Computed values

Crystal & Space group & System & Functional & Remark & Energy of formation [eV] \\
\hline
Ca2MgPt7P3 & No. 119 & neutral Pt-on-P antisite (4-fold site), vs. pure elements, 26 atoms/cell & HSE06 hybrid DFT & doubtful: it includes the strain energy of another functional's geometry & 2.89 \\
NiSbAs & Pmn21 & neutral N interstitial, 24-atom cell, from the pure elements & r2SCAN meta-GGA & - & 2.51 \\
RuRhAlSi & No. 216 & neutral Al-site vacancy, vs. pure elements, 32 atoms/cell & r2SCAN meta-GGA & doubtful & 0.62 \\
Pr3Tl & No. 221 & neutral Tl-site vacancy, Tl-rich case, periodic cell with 32 atoms & SevenNet-0 (machine-learned potential) & - & 1.57 \\